Calculated properties

When MnAg2LuO4 [C2/m, monoclinic] is calculated with PBE, the avg. NN distance at the Mn site (6 neighbors) is 2.066 Å.